| formula | system | functional | remark | result |
|---|---|---|---|---|
| Si(001)-(2×1)-H surface with SB steps (unrebonded) | reaction SnCl4(g) + H* → SnCl3* + HCl(g) (exchange with a surface group; the two bonds swap partners) at a surface Si atom at a step's edge, 4.73 nm² surface cell | RPBE//r2SCAN+rVV10 | not checked against measurements | adsorption energy before reaction (negative if bound) 0.22 eV; reaction energy (from the separated reactants to the separated products) 0.64 eV; reaction energy (from the separated reactants to the adsorbed products, before desorption) 0.65 eV; desorption energy of the gaseous product -0.01 eV |
| α-cristobalite SiO2(101) with 4.9 single silanols per nm² | reaction O-SiMe2(NMe2)* + H2O → O-SiMe(NMe2)(OH)* + CH4 (co-reactant's ligand exchange; following O-H* + SiMe2(NMe2)2 → O-SiMe2(NMe2)* + HNMe2; the grafted Si is bonded to one O of the surface), 1.63 nm² cell | ωB97M-V//r2SCAN+rVV10 with a CCSD(T) cluster correction | not checked against measurements | adsorption energy before reaction (negative if bound) -0.69 eV; reaction energy (from the separated reactants to the separated products) -1.12 eV; reaction energy (from the separated reactants to the adsorbed products, before desorption) -1.30 eV; desorption energy of the gaseous product 0.18 eV |
| hydroxyl-covered α-Al₂O₃(0001) surface bearing 15.3 bridging OH groups nm⁻² | reaction O-H* + HfBr4 → O-HfBr3* + HBr (first ligand exchange), 1.37 nm² surface cell | RPBE//r2SCAN+rVV10 | not checked against measurements | adsorption energy before reaction (negative if bound) -0.55 eV; reaction energy (from the separated reactants to the separated products) -0.24 eV; reaction energy (from the separated reactants to the separated products, at the best site found) -0.57 eV; reaction energy (from the separated reactants to the adsorbed products, before desorption) -0.32 eV; desorption energy of the gaseous product 0.08 eV |
| clean GaAs(001)-β2(2×4) | reaction Ga(C2H5)3(g) → Ga(C2H5)2* + C2H5* (dissociative adsorption) at the two atoms of one dimer (bare As and bare As), the dimer is a top one, 2.55 nm² cell | rev-vdW-DF2//r2SCAN+rVV10 | not checked against measurements | adsorption energy before reaction (negative if bound) -0.75 eV; reaction energy (from the separated reactants to the product) -1.37 eV |
| bare anatase TiO2(001) | etch step *TiF + HF(g) → *TiF-F + H (on 1 OH) (HF splitting its H-F bond; once the site has reacted with 1 HF), 1.28 nm² cell | ωB97M-V//r2SCAN+rVV10 | not checked against measurements | adsorption energy before reaction (negative if bound) -0.71 eV; reaction energy (from the separated reactants to the product) -0.92 eV |
| a-HfO₂ with 6.7 F/nm² | ligand transfer F* + SOCl2 → Cl* + SOFCl, which hands Cl to a top Hf atom (originally bonded to 5 F and 1 O), 1.19 nm² surface cell | HSE06-D3(BJ)//r2SCAN+rVV10 | not checked against measurements; one patch of a glass that a learned potential made; the surface is metastable, as it has a lower form | adsorption energy before reaction (negative if bound) -1.07 eV; reaction energy (from the separated reactants to the separated products) 0.12 eV; reaction energy (from the separated reactants to the adsorbed products, before desorption) -0.05 eV; desorption energy of the gaseous product 0.17 eV |
| β-Si₃N₄(0001) terminated with 6.0 NH₂/nm² and 6.0 NH/nm² | etch step (*N)2SiF2 + H2O(g) → (*N)SiF2(OH) + *NH (H2O breaking the Si-N back bond; once the site has reacted with 1 HF; the site also has a dative bond to *NH2), 1.50 nm² surface cell | ωB97M-V//r2SCAN+rVV10 | not checked against measurements | adsorption energy before reaction (negative if bound) -0.56 eV; reaction energy (from the separated reactants to the product) -0.61 eV |
| bilayer-stepped 4H-SiC(0001̄):H surface | reaction AlCH3(g) + H* → AlH(CH3)* (insertion in a surface bond) at a surface Si atom at a step's edge, 2.62 nm² surface cell | ωB97M-V//r2SCAN+rVV10 with a CCSD(T) cluster correction | not checked against measurements | adsorption energy before reaction (negative if bound) -0.42 eV; reaction energy (from the separated reactants to the product) -1.12 eV |
| clean germanium (001) 2×1 surface under an equibiaxial in-plane strain of +1.5% | reaction PH3(g) → PH2* + H* (dissociative adsorption) at the two atoms of one dimer (bare Ge and bare Ge), 2.64 nm² surface cell | RPBE//r2SCAN+rVV10 | not checked against measurements | adsorption energy before reaction (negative if bound) -0.41 eV; reaction energy (from the separated reactants to the product) -0.85 eV |
| clean Si(001)-2×1 | reaction AsH2C(CH3)3(g) → AsHC(CH3)3* + H* (dissociative adsorption) at the two atoms of one dimer (bare Ge and bare Ge), 2.36 nm² cell | r2SCAN+rVV10 | not checked against measurements | adsorption energy before reaction (negative if bound) -1.42 eV; reaction energy (from the separated reactants to the product) -1.97 eV |
| α-AlF₃(011̄2) with one extra AlF₃ formula unit | ligand transfer F* + AlCl(CH3)2 → CH3* + AlFCl(CH3), which hands CH3 to the added Al atom (originally bonded to 5 F), 1.92 nm² surface cell | HSE06-D3(BJ)//r2SCAN+rVV10 | not checked against measurements | adsorption energy before reaction (negative if bound) -2.19 eV; reaction energy (from the separated reactants to the separated products) -0.17 eV; reaction energy (from the separated reactants to the adsorbed products, before desorption) -0.47 eV; desorption energy of the gaseous product 0.30 eV |
| Si-Co-Si trilayer termination of clean CoSi₂(111) | etch step HBr(g) → Br (on 1 Co and 1 Si) + H (on 1 Co and 1 Si) (HBr breaking its H-Br bond), 1.10 nm² surface cell | rev-vdW-DF2//r2SCAN+rVV10 | not checked against measurements | adsorption energy before reaction (negative if bound) -0.23 eV; reaction energy (from the separated reactants to the product) -1.66 eV |